At the PBEsol level, Fe12Pd3Pt (space group Im-3m) shows a formation energy referenced to the Pm-3m phases of Fe3Pt and Fe3Pd of -0.978 meV/atom, an arithmetic mean of the Voigt and Reuss shear moduli of 43.24 GPa, a VRH Young's modulus of 120.8 GPa, a frequency of the highest optical mode at Γ in the computed cell of 291.1 cm⁻¹ and a Poisson's ratio (Voigt–Reuss–Hill average) of 0.397.

According to rev-vdW-DF2, a (001)-oriented surface of SrIn2Bi (space group Pmmn) (15.2 Å thick film) (remark: doubtful: it includes the strain energy of another functional's geometry) has a surface energy σ of 0.57 J m⁻².

At the HISS level, a (110)-oriented surface of ordered Rb0.2K0.8F (space group C2/m) (10.8 Å thick film) shows a calculated band gap of 6.81 eV.

According to PBEsol, PtSe2 (platinum(IV) selenide) (space group Pnma) has an E_form of -0.34 eV per atom.